First-principles data

| crystal | symmetry | system | theory | remark | result |
|---|---|---|---|---|---|
| MgB₉N | R-3m, rhombohedral | silicon substitutional on nitrogen (Si_N) | r2SCAN with HSE06 band edges | further charges may be stable | zero phonon line (hole capture at charge -1) 2.13 eV; relaxation energy (hole capture at charge -1) 0.52 eV; mean phonon energy (hole capture at charge -1) 62 meV; lower bound on the Huang Rhys factor (hole capture at charge -1) 8.5; classical barrier to nonradiative capture (hole capture at charge -1) 1.22 eV; emission peak if radiative (hole capture at charge -1) 1.60 eV |
| Ag2CdSiTe2Se2 | C2 | Te vacancy | r2SCAN+rVV10 with HSE06 band edges | - | transition level above valence band (+2/0) 0.22 eV; transition level below conduction band (+2/0) 1.11 eV; transition level above valence band (0/-1) 0.93 eV; transition level below conduction band (0/-1) 0.40 eV; transition level above valence band (-1/-2) 1.14 eV; transition level below conduction band (-1/-2) 0.19 eV |
| CaCuP | P6₃/mmc, hexagonal | cobalt substitutional on copper (Co_Cu) | r2SCAN with HSE06 band edges | further charges may be stable | unpaired electrons (charge -1) 1 |
| Ba₂TaO₅(001) slab | Pnma, orthorhombic | Ba-terminated, with O beneath | r2SCAN | - | surface energy 0.52 J/m² |
| ScGa₃N₄ | Cm, monoclinic | carbon substitutional on nitrogen (C_N), Wyckoff position 2a (0.31, 0, 0.3) | r2SCAN with HSE06 band edges | - | emission width at 300 K (electron capture at charge 0) 0.42 eV |
| Ti₄C₃O(01-12) slab | R-3m, rhombohedral | terminated by a half-occupied layer of Ti, with a half-occupied layer of C, a half-occupied layer of Ti and CO beneath | r2SCAN | - | tensile surface stress averaged over directions 0.2 N/m |
| CaCuP₂O₇(001) slab | P2₁/c, monoclinic | O-terminated, with Ca beneath | r2SCAN | - | filled surface states above valence top 0.17 eV; empty surface states below conduction bottom 0.16 eV; tensile surface stress averaged over directions 0.0 N/m |
| rock-salt VN | Fm-3m | dilute In solute | r2SCAN | it replaces V | heat of solution at saturation 3.11 eV; change of volume 8.6 Å³ per solute atom |
| Al₂TeSe₂ | I4₁md, tetragonal | selenium-site vacancy (V_Se), in the growth limit that most favours this defect | r2SCAN+rVV10 with HSE06 band edges | - | formation energy with Fermi level at valence band top (charge +2) -0.01 eV; formation energy with Fermi level at valence band top (charge +1) 1.71 eV; formation energy with Fermi level at valence band top (charge 0) 1.74 eV; formation energy with Fermi level at valence band top (charge -1) 3.76 eV; formation energy with Fermi level at valence band top (charge -2) 6.37 eV |
| HfOS (hafnium oxysulfide) | P2₁3, cubic | (111) face, terminated by 3 S, with 3 Hf beneath and, on the other side, terminated by 3 O, with Hf beneath | r2SCAN | - | mean surface energy 0.90 J/m²; mean tensile surface stress averaged over directions 3.1 N/m |
| Tm₄O₄(BO₃)Cl | P2₁/c, monoclinic | oxygen-site vacancy (V_O), at (0.08, 0.62, 0.59) on a 4e lattice site | r2SCAN with HSE06 band edges | further charges may be stable; 4f levels left out | transition level above valence band (+2/+1) 3.99 eV; transition level below conduction band (+2/+1) 2.55 eV; transition level above valence band (+1/0) 4.54 eV; transition level below conduction band (+1/0) 1.99 eV; transition level above valence band (0/-1) 5.77 eV; transition level below conduction band (0/-1) 0.76 eV |
| Bi₂Ru₂O₇ (bismuth ruthenate) | Fd-3m, cubic | (100) face, terminated by a half-occupied layer of Bi₂Ru₂, with O beneath | r2SCAN | - | surface energy 1.14 J/m² |
| Ca₄GaNbO₈(10-2) slab | P2₁/c, monoclinic | Ca-terminated, with O beneath, from the bulk band edges | HSE06 | - | electron affinity -0.38 eV |
| Sc(TeO3)F | Pnna | Sc on Te's site | HSE06 | - | transition level above valence band (+1/-1) 1.40 eV; transition level below conduction band (+1/-1) 3.19 eV |
| BaZn(CN2)2 | Pbca | (010) surface, ending in N over Ba, from the bulk band edges | r2SCAN | - | ionization potential 4.73 eV |
| Ca₂SnSe₃(001) slab | Immm, orthorhombic | terminated by a half-occupied layer of SnSe, with CaSe beneath, from the bulk band edges | r2SCAN+rVV10 | - | electron affinity 3.52 eV |